DFT results

Q: What does DFT-r2SCAN give for Sr₂CuS₃ (Immm, no. 71)?
A: The interband imaginary permittivity ε″ at 3 eV is 2.4 and the interband imaginary permittivity ε″ at 5 eV is 5.0.